Within PBEsol + dilute-defect thermodynamics, Zr on Al's site in Zr3Al in Pm-3m (remark: not checked against measurements) is found to have an apparent activation energy of defect formation at 300 °C in the perfectly stoichiometric compound of 0.88 eV, an effective defect formation energy E_f,eff from the local Arrhenius slope of concentration at 300 °C, off-stoichiometric with 0.2 at.% excess Al of 1.76 eV and an effective defect formation energy E_f,eff from the local Arrhenius slope of concentration at 300 °C, off-stoichiometric with 0.2 at.% excess Zr of 0.00 eV.
Within RPBE + dilute-defect thermodynamics, a Si self-interstitial in Rh2Si in Pnma (Si-Si dumbbell interstitial at an Si site, most stable configuration found) (remark: not checked against measurements) is found to have an apparent activation energy of defect formation at 300 °C in the perfectly stoichiometric compound of 3.87 eV, an effective defect formation energy E_f,eff from the local Arrhenius slope of concentration at 300 °C, off-stoichiometric with 0.2 at.% excess Rh of 4.76 eV and an effective defect formation energy E_f,eff from the local Arrhenius slope of concentration at 300 °C, off-stoichiometric with 0.2 at.% excess Si of 2.18 eV.
Within r²SCAN + dilute-defect thermodynamics, interstitial Si in TiSi in Pnma (in an open site, not as a dumbbell, lowest such form found) (remark: not checked against measurements; uses lower magnetic states in which it wasn't relaxed) is found to have an apparent activation energy of defect formation at 300 °C in the perfectly stoichiometric compound of 4.38 eV, an effective defect formation energy E_f,eff from the local Arrhenius slope of concentration at 300 °C, off-stoichiometric with 0.2 at.% excess Si of 2.53 eV and an effective defect formation energy E_f,eff from the local Arrhenius slope of concentration at 300 °C, off-stoichiometric with 0.2 at.% excess Ti of 6.06 eV.
A Si self-interstitial in niobium disilicide in P6_222 (most stable open-site configuration found, dumbbells excluded) was studied in r²SCAN + dilute-defect thermodynamics (remark: not checked against measurements), where its apparent activation energy of defect formation at 300 °C in the perfectly stoichiometric compound equals 3.16 eV, its effective defect formation energy E_f,eff from the local Arrhenius slope of concentration at 300 °C, off-stoichiometric with 0.2 at.% excess Nb equals 4.34 eV and its effective defect formation energy E_f,eff from the local Arrhenius slope of concentration at 300 °C, off-stoichiometric with 0.2 at.% excess Si equals 2.05 eV.
Interstitial Sc in Al3Sc in Pm-3m (in an open site, not as a dumbbell, lowest such form found) was studied in PBEsol + dilute-defect thermodynamics (remark: not checked against measurements), where its apparent activation energy of defect formation at 300 °C in the perfectly stoichiometric compound equals 4.48 eV, its effective defect formation energy E_f,eff from the local Arrhenius slope of concentration at 300 °C, off-stoichiometric with 0.2 at.% excess Al equals 5.76 eV and its effective defect formation energy E_f,eff from the local Arrhenius slope of concentration at 300 °C, off-stoichiometric with 0.2 at.% excess Sc equals 3.24 eV.
The Re vacancy in Al6Re in Cmcm was studied in RPBE + dilute-defect thermodynamics (remark: the same calculation in r2SCAN missed its lab check on diffusion in compounds), where its apparent activation energy of defect formation at 300 °C in the perfectly stoichiometric compound equals 1.04 eV, its effective defect formation energy E_f,eff from the local Arrhenius slope of concentration at 300 °C, off-stoichiometric with 0.2 at.% excess Al equals 0.04 eV and its effective defect formation energy E_f,eff from the local Arrhenius slope of concentration at 300 °C, off-stoichiometric with 0.2 at.% excess Re equals 2.62 eV.
The Si vacancy in pentamolybdenum trisilicide in I4/mcm (site of multiplicity 8 and site symmetry m.2m) was studied in PBEsol + dilute-defect thermodynamics (remark: the same calculation in r2SCAN missed its lab check on diffusion in compounds), where its apparent activation energy of defect formation at 300 °C in the perfectly stoichiometric compound equals 2.35 eV, its effective defect formation energy E_f,eff from the local Arrhenius slope of concentration at 300 °C, off-stoichiometric with 0.2 at.% excess Mo equals 1.52 eV and its effective defect formation energy E_f,eff from the local Arrhenius slope of concentration at 300 °C, off-stoichiometric with 0.2 at.% excess Si equals 3.21 eV.
Antisite Hf on the Si sublattice in dihafnium silicide in I4/mcm was studied in PBEsol + dilute-defect thermodynamics (remark: not checked against measurements), where its apparent activation energy of defect formation at 300 °C in the perfectly stoichiometric compound equals 3.44 eV, its effective defect formation energy E_f,eff from the local Arrhenius slope of concentration at 300 °C, off-stoichiometric with 0.2 at.% excess Hf equals 0.00 eV and its effective defect formation energy E_f,eff from the local Arrhenius slope of concentration at 300 °C, off-stoichiometric with 0.2 at.% excess Si equals 6.03 eV.
Antisite Pt on the Al sublattice in PtAl in P2_13 was studied in r²SCAN + dilute-defect thermodynamics (remark: not checked against measurements), where its apparent activation energy of defect formation at 300 °C in the perfectly stoichiometric compound equals 1.55 eV, its effective defect formation energy E_f,eff from the local Arrhenius slope of concentration at 300 °C, off-stoichiometric with 0.2 at.% excess Al equals 3.98 eV and its effective defect formation energy E_f,eff from the local Arrhenius slope of concentration at 300 °C, off-stoichiometric with 0.2 at.% excess Pt equals 0.00 eV.
The Al vacancy in ruthenium aluminide in Pm-3m was studied in RPBE + dilute-defect thermodynamics (remark: the same calculation in r2SCAN missed its lab check on diffusion in compounds; uses lower magnetic states in which it wasn't relaxed), where its apparent activation energy of defect formation at 300 °C in the perfectly stoichiometric compound equals 3.10 eV, its effective defect formation energy E_f,eff from the local Arrhenius slope of concentration at 300 °C, off-stoichiometric with 0.2 at.% excess Al equals 3.63 eV and its effective defect formation energy E_f,eff from the local Arrhenius slope of concentration at 300 °C, off-stoichiometric with 0.2 at.% excess Ru equals 2.57 eV.
Al on Ca's site in Al2Ca in Fd-3m was studied in RPBE + dilute-defect thermodynamics (remark: not checked against measurements), where its apparent activation energy of defect formation at 300 °C in the perfectly stoichiometric compound equals 1.19 eV, its effective defect formation energy E_f,eff from the local Arrhenius slope of concentration at 300 °C, off-stoichiometric with 0.2 at.% excess Al equals 0.00 eV and its effective defect formation energy E_f,eff from the local Arrhenius slope of concentration at 300 °C, off-stoichiometric with 0.2 at.% excess Ca equals 2.88 eV.
Within RPBE + dilute-defect thermodynamics, interstitial Ni in Ni5Al3 in Cmmm (Ni-Ni dumbbell on Ni's site, oriented about ⟨010⟩, with the a axis shorter than b) (remark: not checked against measurements) is found to have an apparent activation energy of defect formation at 300 °C in the perfectly stoichiometric compound of 3.35 eV, an effective defect formation energy E_f,eff from the local Arrhenius slope of concentration at 300 °C, off-stoichiometric with 0.2 at.% excess Al of 3.51 eV and an effective defect formation energy E_f,eff from the local Arrhenius slope of concentration at 300 °C, off-stoichiometric with 0.2 at.% excess Ni of 3.20 eV.
Within RPBE + dilute-defect thermodynamics, an Al self-interstitial in CuAl in C2/m (lowest-energy non-dumbbell interstitial found, in an open site, β = 125°) (remark: not checked against measurements) is found to have an apparent activation energy of defect formation at 300 °C in the perfectly stoichiometric compound of 1.34 eV, an effective defect formation energy E_f,eff from the local Arrhenius slope of concentration at 300 °C, off-stoichiometric with 0.2 at.% excess Al of 1.09 eV and an effective defect formation energy E_f,eff from the local Arrhenius slope of concentration at 300 °C, off-stoichiometric with 0.2 at.% excess Cu of 1.52 eV.
Within RPBE + dilute-defect thermodynamics, Ca on Si's site in CaSi in Cmcm (remark: not checked against measurements) is found to have an apparent activation energy of defect formation at 300 °C in the perfectly stoichiometric compound of 3.15 eV, an effective defect formation energy E_f,eff from the local Arrhenius slope of concentration at 300 °C, off-stoichiometric with 0.2 at.% excess Ca of 0.70 eV and an effective defect formation energy E_f,eff from the local Arrhenius slope of concentration at 300 °C, off-stoichiometric with 0.2 at.% excess Si of 5.14 eV.
The Ni vacancy in trinickel silicide in Pm-3m was studied in RPBE + dilute-defect thermodynamics (remark: the same calculation in r2SCAN missed its lab check on diffusion in compounds; uses lower magnetic states in which it wasn't relaxed), where its apparent activation energy of defect formation at 300 °C in the perfectly stoichiometric compound equals 1.33 eV, its effective defect formation energy E_f,eff from the local Arrhenius slope of concentration at 300 °C, off-stoichiometric with 0.2 at.% excess Ni equals 1.59 eV and its effective defect formation energy E_f,eff from the local Arrhenius slope of concentration at 300 °C, off-stoichiometric with 0.2 at.% excess Si equals 1.07 eV.
Within RPBE + dilute-defect thermodynamics, antisite Hf on the Si sublattice in hafnium monosilicide in Pnma (remark: not checked against measurements) is found to have an apparent activation energy of defect formation at 300 °C in the perfectly stoichiometric compound of 4.87 eV, an effective defect formation energy E_f,eff from the local Arrhenius slope of concentration at 300 °C, off-stoichiometric with 0.2 at.% excess Hf of 0.87 eV and an effective defect formation energy E_f,eff from the local Arrhenius slope of concentration at 300 °C, off-stoichiometric with 0.2 at.% excess Si of 7.76 eV.
Antisite Al on the Ru sublattice in Ru2Al3 in I4/mmm was studied in RPBE + dilute-defect thermodynamics (remark: not checked against measurements; uses lower magnetic states in which it wasn't relaxed), where its apparent activation energy of defect formation at 300 °C in the perfectly stoichiometric compound equals 1.77 eV, its effective defect formation energy E_f,eff from the local Arrhenius slope of concentration at 300 °C, off-stoichiometric with 0.2 at.% excess Al equals 0.00 eV and its effective defect formation energy E_f,eff from the local Arrhenius slope of concentration at 300 °C, off-stoichiometric with 0.2 at.% excess Ru equals 3.56 eV.
A Si self-interstitial in cobalt disilicide in Fm-3m (most stable open-site configuration found, dumbbells excluded) was studied in PBEsol + dilute-defect thermodynamics (remark: not checked against measurements), where its apparent activation energy of defect formation at 300 °C in the perfectly stoichiometric compound equals 2.18 eV, its effective defect formation energy E_f,eff from the local Arrhenius slope of concentration at 300 °C, off-stoichiometric with 0.2 at.% excess Co equals 2.47 eV and its effective defect formation energy E_f,eff from the local Arrhenius slope of concentration at 300 °C, off-stoichiometric with 0.2 at.% excess Si equals 2.00 eV.
Within r²SCAN + dilute-defect thermodynamics, Al on Zr's site in Zr4Al3 in P6/mmm (site of multiplicity 2 and symmetry -6m2) (remark: not checked against measurements; uses lower magnetic states in which it wasn't relaxed) is found to have an apparent activation energy of defect formation at 300 °C in the perfectly stoichiometric compound of 1.58 eV, an effective defect formation energy E_f,eff from the local Arrhenius slope of concentration at 300 °C, off-stoichiometric with 0.2 at.% excess Al of -0.01 eV and an effective defect formation energy E_f,eff from the local Arrhenius slope of concentration at 300 °C, off-stoichiometric with 0.2 at.% excess Zr of 3.17 eV.